DFT results

vdW-DF3-opt1 run on molybdenum copper selenide MoCu3Se4 (P-43m), neutral selenium-site vacancy (VSe), 32-atom supercell, elemental reference states (remark: doubtful: it includes the strain energy of another functional's geometry) finished: formation energy = 2.83 eV
r2SCAN meta-GGA run on Ti8Ru3Pd intermetallic (P4/mmm), neutral palladium-site vacancy (VPd), periodic cell with 48 atoms finished: mean outward shift of the defect site's first shell of neighbours = -0.067 Å, largest shift of a host atom = 0.067 Å
HSE06 hybrid DFT run on Sc5GeS5 (C2/m) finished: density of states within about 0.4 eV of the Fermi level = 0.179 states/eV per atom
HLE16 run on hafnium sulfide HfS (I41md), (110) facet, d_slab = 17.9 Å finished: ionization energy = 3.46 eV
HISS+SOC run on cesium zinc indium phosphide CsZnInP2 (C2/m), (110) facet, d_slab = 11.9 Å finished: electron affinity = 2.08 eV
DFT (PBEsol) run on iron aluminum germanide FeAlGe (P4/nmm) finished: formation energy = -0.30 eV per atom
HSE06 hybrid DFT run on W4Mo3 intermetallic (C2/m) finished: calculated band gap = 0.00 eV
HSE06 hybrid DFT run on Si6CGe5 (P1), neutral silicon-site vacancy (VSi) (site 2 of 3), periodic cell with 36 atoms finished: calculated widest gap near the Fermi level = 0.228 eV, calculated gap between filled and empty levels = 0.000 eV